DFT results

At the DFT-r2SCAN level, a neutral oxygen vacancy defect (v_{O}) in Ca2RuO4 (Pbca) (O-rich) shows a defect formation energy of 4.02 eV.
At the r2SCAN+U level, a neutral oxygen vacancy defect (v_{O}) in NiTa2O6 (Pbcn) (O-rich) shows a defect formation energy of 6.37 eV.
At the DFT-r2SCAN level, a neutral oxygen vacancy defect (v_{O}) in Bi2TiO5 (Cmc2_1) (O-rich) shows a defect formation energy of 3.69 eV.
According to r2SCAN+rVV10, a neutral selenium vacancy defect (v_{Se}) in Y2CdSe4 (Imma) (Se-rich) has a defect formation energy of 2.82 eV.
At the DFT-r2SCAN level, a neutral nitrogen vacancy defect (v_{N}) in ScZr2N2 (R-3m) (N-rich) shows a defect formation energy of 4.18 eV.
At the r2SCAN+rVV10 level, a neutral Sb vacancy in FePt3Sb3As3Te2 (P21) (Sb-rich) shows a defect formation energy of 3.31 eV.
According to DFT-r2SCAN, a neutral nitrogen vacancy defect (v_{N}) in Zr4SiN2 (Cmcm) (N-rich) has a defect formation energy of 3.92 eV.
According to DFT-r2SCAN, a neutral indium vacancy defect (v_{In}) in TlInS2 (R-3m) (In-rich) has a defect formation energy of 4.24 eV.